We ran r²SCAN on an O atom (bonded to 3 Ga; 3.94 Å from the defect) at interstitial H (charge -1; as a hydroxyl; nearest metals Ga at 2.4 Å, Ga at 2.5 Å, Ga at 2.8 Å, Ga at 3.0 Å and Ga at 3.2 Å) in amorphous Ga-Zn oxide (Ga:Zn = 5:1) (remark: not checked against measurements; a learned potential made the glass; metals trap two of the electrons; includes a lasting rearrangement of the glass; without the cell's charged background, about 0.2 eV higher per unit of positive charge; with the core hole its sign may differ) and found that its O 1s XPS binding energy shift (initial-state approximation) referenced to the mean of all O sites in the defect-free film is -0.87 eV and its O 1s BE shift (initial state only, same atom, defective minus pristine) is -0.22 eV.
We ran transition-state theory with Eckart tunneling on r2SCAN-D4//ωB97X-D3(BJ) on the gas-phase protolysis InCp + CH3OH → In(CH3O) + CpH (remark: the same calculation in ωB97M-V missed its lab check on rates) and found that its log10 of the high-pressure-limit rate constant (cm³ molecule⁻¹ s⁻¹) at 100 °C is -19.1, its log10 of the high-pressure-limit rate constant (cm³ molecule⁻¹ s⁻¹) at 200 °C is -17.9, its log10 of the high-pressure-limit rate constant (cm³ molecule⁻¹ s⁻¹) at 300 °C is -17.1 and its log10 of the high-pressure-limit rate constant (cm³ molecule⁻¹ s⁻¹) at 400 °C is -16.5.
When CHC(C)CC adsorbed on Al/Ru-terminated RuAl(110) is calculated with rev-vdW-DF2, the total net Bader charge summed over the adsorbate atoms is -2.23 e, the ΔΦ (after minus before adsorption) at one adsorbate per 1.01 nm² is 0.15 eV and the largest harmonic frequency of the adsorbed species is 2976 cm⁻¹.
We ran optB88-vdW//rev-vdW-DF2 on *SiF<sub>2</sub>I → *SiF<sub>2</sub> + *I on Mo<sub>5</sub>Si<sub>3</sub>(110) (Si-terminated) (remark: the same calculation in rev-vdW-DF2 missed its lab check) and found that its forward barrier E<sub>a</sub>,fwd, referenced to the adsorbed reactant is 0.23 eV.